chalcopyrite ZnSiP2 (I-42d), holes by r2SCAN + SOC => Seebeck coefficient S at T = 900 K and doping concentration 1e+18 cm⁻³ 698 μV K⁻¹, Seebeck coefficient S at T = 900 K and doping concentration 1e+19 cm⁻³ 501 μV K⁻¹, Seebeck coefficient S at T = 900 K and doping concentration 1e+20 cm⁻³ 308 μV K⁻¹, Seebeck coefficient S at T = 900 K and doping concentration 1e+21 cm⁻³ 140 μV K⁻¹
Ca₃WO₆ (P2₁/c), conduction-band electrons by HSE06 + SOC => Seebeck coefficient S at T = 900 K and doping concentration 1e+18 cm⁻³ -750 μV K⁻¹, Seebeck coefficient S at T = 900 K and doping concentration 1e+19 cm⁻³ -552 μV K⁻¹, Seebeck coefficient S at T = 900 K and doping concentration 1e+20 cm⁻³ -356 μV K⁻¹, Seebeck coefficient S at T = 900 K and doping concentration 1e+21 cm⁻³ -176 μV K⁻¹